Simulation summary

| Crystal | System | Theory | Remark | Result |
|---|---|---|---|---|
| In-Ga-O in the amorphous phase (In:Ga at. ratio 1:5) | Ga atom (bonded to 5 O; to 4 O without the defect; 3.62 Å from the defect) at an O vacancy (charge +2; the missing O was bonded to 3 Ga; nearest metals Ga at 2.2 Å, Ga at 2.3 Å, Ga at 2.3 Å, Ga at 3.4 Å and In at 3.4 Å) | r2SCAN | such values missed their lab check; a learned potential made the glass | quadrupole coupling C_Q of ⁷¹Ga -23.8 MHz; field-gradient asymmetry η 0.50 |
| In-Ga-O in the amorphous phase (In:Ga at. ratio 2:1) | Ga atom (bonded to 5 O; 3.18 Å from the defect) at interstitial H (charge +1; as a hydroxyl; nearest metals In at 2.5 Å, In at 2.6 Å, In at 2.8 Å, Ga at 2.8 Å and In at 3.1 Å) | r2SCAN | such values missed their lab check; a learned potential made the glass | quadrupole coupling C_Q of ⁷¹Ga 16.2 MHz; field-gradient asymmetry η 0.46 |
| amorphous In-Ga-Zn oxide (In:Ga:Zn = 10:1:1) | Ga atom (bonded to 4 O; 2.72 Å from the defect) at interstitial H (charge -1; as a hydroxyl; nearest metals Ga at 2.7 Å, Zn at 2.7 Å, In at 2.8 Å, In at 3.0 Å and In at 3.2 Å) | r2SCAN | such values missed their lab check; a learned potential made the glass; it may ionize in a larger cell; metals trap two of the electrons, and in HSE06 such forms are almost never as stable as charge +1; includes a lasting rearrangement of the glass | quadrupole coupling C_Q of ⁷¹Ga -11.9 MHz; field-gradient asymmetry η 0.83 |
| In-Ga-O in the amorphous phase (In:Ga at. ratio 1:1) | Ga atom (neighbours O at 1.84, 1.87 and 1.87 Å; H at 1.67 Å; nearest metal Ga at 2.98 Å; 1.67 Å from the defect) at an O vacancy holding one H (charge +1; as H on metal; the missing O was bonded to 3 Ga; nearest metals Ga at 1.7 Å, Ga at 2.0 Å, Ga at 2.3 Å, Ga at 3.3 Å and In at 3.5 Å) | LAK on r2SCAN geometries | such values missed their lab check; a learned potential made the glass | quadrupole coupling C_Q of ⁷¹Ga -11.5 MHz; field-gradient asymmetry η 0.58 |
| Ga-Zn-O in the amorphous phase (Ga:Zn at. ratio 1:1) | Ga atom (bonded to 4 O; 3.79 Å from the defect) at an O vacancy (charge 0; the missing O was bonded to 2 Ga and 1 Zn; nearest metals Ga at 1.6 Å, Zn at 1.7 Å, Ga at 2.8 Å, Zn at 3.0 Å and Ga at 3.2 Å) | HSE06 on r2SCAN geometries | such values missed their lab check; a learned potential made the glass; the sign means little, as η is near 1 | quadrupole coupling C_Q of ⁷¹Ga 14.3 MHz |
| amorphous In-Ga-Zn oxide (In:Ga:Zn = 3:2:1) | Ga atom (bonded to 5 O; 2.64 Å from the defect) at an O vacancy holding one H (charge +1; as H on metal; the missing O was bonded to 1 In, 2 Ga and 1 Zn; nearest metals Ga at 1.8 Å, In at 2.0 Å, Ga at 2.6 Å, Zn at 3.1 Å and Ga at 3.2 Å) | HSE06 on r2SCAN geometries | such values missed their lab check; a learned potential made the glass | quadrupole coupling C_Q of ⁷¹Ga 24.0 MHz |
| In-Ga-Zn oxide (amorphous, 1:4:1 metal atomic ratio) | Ga atom (bonded to 5 O at 1.83 to 2.18 Å), pristine structure from quench run 5 | r2SCAN | such values missed their lab check; a learned potential made the glass | quadrupole coupling C_Q of ⁷¹Ga 20.0 MHz; field-gradient asymmetry η 0.67 |
| In-Ga-Zn oxide (amorphous, 2:3:1 metal atomic ratio) | Ga atom (bonded to 5 O; 3.59 Å from the defect) at an O vacancy (charge +2; the missing O was bonded to 1 In and 2 Ga; nearest metals Ga at 2.3 Å, Ga at 2.4 Å, In at 2.6 Å, Zn at 2.8 Å and Ga at 3.1 Å) | LAK on r2SCAN geometries | such values missed their lab check; a learned potential made the glass; includes a lasting rearrangement of the glass | quadrupole coupling C_Q of ⁷¹Ga -19.7 MHz |